DFT results

CuZn2GaTe4 [I-42m], pair: Cu Zn by a learned potential → lowest two-atom swap energy from a machine-learned potential 0.25 eV, MLIP energy difference (most favourable other ordered configuration in a small cell minus this one) 2 meV/atom
NbNiIr [Imm2, no. 44], pair: Ir Ni by a learned potential → lowest two-atom swap energy from a machine-learned potential 0.35 eV, MLIP energy difference (most favourable other ordered configuration in a small cell minus this one) 12 meV/atom
PtCuAl [P-3m1, no. 164], pair: Al Cu by a learned potential → lowest two-atom swap energy from a machine-learned potential 0.48 eV, MLIP energy difference (most favourable other ordered configuration in a small cell minus this one) 21 meV/atom
Li4Fe3VO8 [R-3m, no. 166], pair: Fe Li by a learned potential → lowest two-atom swap energy from a machine-learned potential 0.28 eV, MLIP energy difference (most favourable other ordered configuration in a small cell minus this one) 1 meV/atom